First-principles data

CHCCHCHCC/PtSi(011), Si-terminated, axes b < a < c by optB88-vdW//rev-vdW-DF2 (remark: the same calculation in rev-vdW-DF2 missed its lab check) => ΔE_f [CH4(g)/H2(g) reference] 8.31 eV
monoclinic zirconia, Ge-for-Zr substitution (GeZr), charge -1, spin 1/2, about C1 symmetry, nucleus: O with 1 Ge at 1.84 Å and 2 Zr at 2.10 to 2.17 Å, 1.84 Å from the atom with the most spin by r2SCAN on HSE06 geometries (remark: this charge is never the stable one) => C_Q(¹⁷O) -4.51 MHz, Voronoi spin population of the atom 0.077 electrons
HfZrO4 (Pc), interstitial O next to interstitial O, polar orthorhombic phase, Hf and Zr in alternate (001) planes, charge -1, spin 1/2, about C1 symmetry, nucleus: Zr with 9 O at 2.04 to 2.82 Å, 2.1 Å from the atom with the most spin by PBEsol on HSE06 geometries (remark: this charge is never the stable one; the isotropic part is numerically unsure by about 3 MHz; the isotropic part lacks core polarization) => isotropic ⁹¹Zr HFCC 11.5 MHz
diamond-cubic germanium, interstitial F adjacent to interstitial H (F_i–H_i), at the measured lattice, charge 0, C3v symmetry by hybrid DFT (HSE06) (remark: the structure may be metastable in r2SCAN) => length of the shortest H–Ge bond at the defect center in a supercell of 64 lattice sites with single-k-point sampling 1.550 Å, F–Ge bond length at the defect (64-site supercell, single k-point) 1.882 Å
H-terminated Si0.5Ge0.5(100)-(2×1) (one H per dimer atom), reaction Si-H* + SiH3Me → Si-SiH2Me* + H2 (SiH3Me = methylsilane), 1.22 nm² cell by ωB97M-V//r2SCAN+rVV10 (remark: r2SCAN+rVV10 missed its lab check on barriers; one random arrangement of the alloy; other bonds change too) => E_a from the adsorbed state 2.55 eV, transition-state energy relative to the separated reactants 2.21 eV
rutile tin dioxide, Al-for-Sn substitution adjacent to an O vacancy (AlSn–VO), charge +2, spin 1/2, about Cs symmetry, nucleus: Al with 5 O at 1.79 to 2.03 Å, part of the defect, 2.03 Å from the atom with the most spin by DD-PBE0 on HSE06 geometries => e²qQ/h of ²⁷Al 9.65 MHz, Voronoi spin population of the atom -0.010 electrons
β-Ga2O3(010) slab with a fluorinated surface holding 11.6 F per nm², ligand transfer F* + AlCl(CH3)2 → CH3* + AlFCl(CH3), which hands CH3 to a top Ga atom (originally bonded to 3 F and 2 O; already with 1 CH3 in place of as many F), 1.37 nm² cell by rev-vdW-DF2//r2SCAN+rVV10 (remark: not checked against measurements; the ligand ends on another atom; the surface is metastable, as it has a lower form) => energy of reaction between the separated reactants and the separated products -1.33 eV
single gas-phase pair of neutral Ar and V atoms, lowest electronic state found, relative to the separate atoms by scalar-relativistic r2SCAN (remark: not checked against measurements; r2SCAN's free V atom has a configuration that isn't the lowest in CCSD(T)) => potential energy of interaction with the atoms 2.4 Å apart 0.205 eV, potential energy of interaction with the atoms 2.6 Å apart 0.077 eV, potential energy of interaction with the atoms 2.8 Å apart 0.027 eV
Q³ α-cristobalite SiO2(101) surface (4.9 SiOH nm⁻²), band of the bend of OH bonded to Si (the 3rd highest in wavenumber of 3 such; 3 modes per cell) at the reacting site before the step Hf-O-H* + HfCl4 → Hf-O-HfCl3* + HCl (earlier: HfCl4 binds at O-H and loses Cl as HCl, then H2O replaces the grafted group's Cl with OH, releasing HCl (three times)), 1.6 nm² cell by DFT (PBEsol) (remark: not checked against measurements; less sure, as it couples to atoms that were held; rough, from few k-points) => infrared intensity per cell, sum of the two in-plane polarizations 91 km/mol
amorphous oxide with a metal composition of In:Ga:Zn = 2:1:2, O atom (bonded to 1 In, 2 Ga and 1 Zn; to 1 In and 2 Ga without the defect; 2.94 Å from the defect) at an O vacancy holding one H (charge +1; as H on metal; the missing O was bonded to 1 In and 2 Ga; nearest metals Ga at 2.1 Å, Ga at 2.4 Å, In at 2.7 Å, Zn at 3.2 Å and Zn at 3.2 Å) by HSE06 on r2SCAN geometries (remark: such values missed their lab check; a learned potential made the glass) => electric quadrupole coupling constant C_Q of the O-17 nucleus 2.69 MHz
gaseous RhFCl2⁺, quartet, cation of: dichlorofluororhodium by ωB97X-D3(BJ) (remark: a ground state's spin is unsure) => Rh–F distance 1.801 Å, minimum center–ligand bond length r(Rh–Cl) 2.097 Å, longest center-to-ligand Rh–Cl distance 2.112 Å, Cl–Rh–Cl valence angle 101 °, smallest chlorine–rhodium–fluorine angle 104 °, maximum Cl-Rh-F angle 155 °
the reaction CH2C(C)CH* → CH2C(C)C* + H* on Ru(0001) by r2SCAN+rVV10//rev-vdW-DF2 (remark: not checked against measurements) => energy of reaction with all species adsorbed separately 0.14 eV
wurtzite polymorph of ZnO missing 6.25% of its lattice oxygen with the resulting vacancies uncompensated, stress-free, Zn48O45 cell, uniform polarization reversal through the layered hexagonal structure by HSE06 on r2SCAN+rVV10 geometries (remark: not checked against measurements) => switching barrier E_b 138.9 meV per formula unit
tetragonal PbTiO3 (P4mm), Ru on Pb's site by DD-RSH-CAM => zero-phonon line (ZPL) for electron capture at q = +1 2.03 eV, relaxation energy for electron capture in charge state +1 1.02 eV, avg. phonon energy (e⁻ capture at q = +1) 74 meV, Huang–Rhys factor (lower bound) for electron capture in the +1 charge state 13.7, configuration-coordinate crossing-point barrier for electron capture by the +1 charge state 0.25 eV, free-to-bound emission peak (radiative electron capture, initial q = +1) 1.01 eV
[Cu(H2O)4]⁺(aq) + C6H12NO4⁻(aq) ⇌ [Cu(C6H12NO4)(H2O)](aq) + 3 H2O, ligand, in any protonation state: bicinate by r2SCAN-D4/SMD//B3LYP-D4 with 12 explicit outer waters (remark: the same calculation in ωB97M-V/SMD missed its lab check; the method's mean absolute error on like measurements is 1.9 log units) => log stability constant (log₁₀ K) at 25 °C 6.5
Zn_Ir in Ir(111) (site depth 4.4 Å) by r2SCAN+rVV10 on rescaled rev-vdW-DF2 geometries (remark: the same calculation in rev-vdW-DF2 missed its lab check on pure metals) => E_sub (Zn replacing Ir, solid Zn and Ir as references) 0.05 eV
ferroelectric orthorhombic hafnium oxide, Cr-for-Hf substitution (CrHf) by DFT (r2SCAN) => nearest-neighbour distance d_NN of Cr (neighbour: O), charge +2 1.64 Å, magnitude of the Cr displacement from its lattice site for defect charge +2 0.24 Å, nearest-neighbour distance d_NN of Cr (neighbour: O), charge +1 1.65 Å, magnitude of the Cr displacement from its lattice site for defect charge +1 0.29 Å, nearest-neighbour distance d_NN of Cr (neighbour: O), charge -1 1.96 Å, magnitude of the Cr displacement from its lattice site for defect charge -1 0.28 Å
tantalum (Im-3m, No. 229), (5 5 -2)-oriented surface, unreconstructed, vicinal to (110) by LDA on rescaled PBEsol geometries (remark: not checked against measurements) => surface formation energy 2.9 J/m^2
B3 aluminum arsenide, Ta-for-Al substitution (TaAl), neutral, 2 unpaired electrons by hybrid DFT (HSE06) => Ta-As bond length (4 nearest As atoms) 2.53 Å, stretching force constant between tantalum and each of its 4 nearest arsenic atoms 8.9 eV/Å²
loss of one I atom from adsorbed SiI2CH2CHCH2 to the surface, forming SiICH2CHCH2* and I*, on Si-terminated NiSi2(111) by optB88-vdW//rev-vdW-DF2 (remark: the same calculation in rev-vdW-DF2 missed its lab check) => forward activation barrier from the adsorbed reactant 0.52 eV
amorphous oxide with a metal composition of In:Ga:Zn = 2:3:1, Ga atom (bonded to 4 O; 3.84 Å from the defect) at an O vacancy holding one H (charge -1; as H on metal; the missing O was bonded to 2 In, 1 Ga and 1 Zn; nearest metals In at 1.5 Å, In at 1.8 Å, In at 2.6 Å, In at 2.8 Å and Ga at 3.4 Å) by DFT (r2SCAN) (remark: such values missed their lab check; a learned potential made the glass; metals trap two of the electrons, and in HSE06 such forms are almost never as stable as charge +1) => C_Q(⁷¹Ga) 19.2 MHz, electric field gradient asymmetry parameter 0.40
gaseous bis(acetylacetonato)platinum (Pt(acac)2), C atom (bonded to 3 H and C; one of 4 alike), isolated molecule by HSE06 ΔSCF on r2SCAN+rVV10 geometries (remark: its lab check passed, but lacked some of these elements) => C 1s core ionization energy (vacuum-level reference, calibrated using one measured peak) 290.65 eV, C 1s core-level shift with respect to C bound to 4 H atoms in gaseous CH4 -0.19 eV
N_O defect in a-In-Zn-O (In/Zn = 1/2), mean over sites by HISS (remark: a learned potential made the glass; not checked against measurements, and a related check on crystals missed) => (+/−) CTL below the CBM 0.90 eV, (+/−) CTL above the VBM 2.07 eV
Mg and Ge co-doped wurtzite AlN (16.7% and 16.7% of cation sites, respectively), stress-free, one quasi-random Al32Mg8Ge8N48 cell by r2SCAN+rVV10 => effective coordination number of Al 3.9, mean bond distance of Al to its bonded neighbours 1.889 Å, effective coordination number of Mg 3.9, mean bond distance of Mg to its bonded neighbours 2.035 Å, effective coordination number of Ge 3.9, mean bond distance of Ge to its bonded neighbours 1.872 Å